Simulation summary

Task: estimate the PBEsol result for GaNbO4 (gallium orthoniobate) [#216] (ε = +1.5% along [110], all other strain components zero).
Answer: ε(0) 4.3

Task: estimate the vdW-DF-cx result for Zn3SrBa2O6 [#5].
Answer: average electron effective mass 0.36 m₀

Task: estimate the MACE-MPA-0 (machine-learned potential) result for VKCl6 [#216].
Answer: lowest optical phonon frequency at Γ (imaginary shown as negative) -31.06 1/cm

Q: What does rev-vdW-DF2 give for 1T-HfSe2 [P-3m1] (+1% uniaxial strain along [0001])?
A: The lowest optical phonon frequency at Γ (imaginary shown as negative) is 93.07 1/cm, the mean phonon thermal conductivity κ_ph at a temperature of 300 K is 8.129 W/mK, the κ_L perpendicular to c at 300 K is 11.12 W/mK, the κ_ph ∥ c at 300 K is 2.149 W/mK and the mean κ_lat of the monoisotopic crystal at T = 300 K is 8.207 W/mK.

Task: estimate the HSE06 result for Sr2PtO4 [Imma] (on the lattice of Ca2PtO4).
Answer: computed E_g (direct) 3.050 eV

Task: estimate the r2SCAN result for CdZnMg2Se4 [#82].
Answer: lowest optical phonon frequency at Γ (imaginary shown as negative) 63.21 1/cm, average ε_∞ 5.178, static refractive index n(0) averaged over directions 2.275 and Δn (n_e − n_o) 0.010

Task: estimate the SevenNet-0 (machine-learned potential) result for BiNiHf [#216] ((110)-plane biaxial strain: -1.5%).
Answer: lowest optical phonon frequency at Γ (imaginary shown as negative) 118.5 1/cm

Q: What does rVV10 give for Mg3BN3 (magnesium boronitride) [#194] (+1.5% equibiaxial strain in (0001), other strain components zero)?
A: The E_strained − E_unstrained is 4.033 meV atom⁻¹ and the ⟨σ_∥⟩ (tension positive) is 3.280 GPa.

Task: estimate the PBEsol result for Al2NP [#8].
Answer: lowest optical phonon frequency at Γ (imaginary shown as negative) 116.5 1/cm

Task: estimate the r2SCAN result for Sr2Y2O5 [C2/m].
Answer: computed band gap E_g 3.87 eV

Task: estimate the LDA result for RuYCsH6 [#216].
Answer: V/N 12.0 Å³/atom

Q: What does LC-ωPBE give for Ga2PN [P-4m2]?
A: The computed E_g (direct) is 5.061 eV.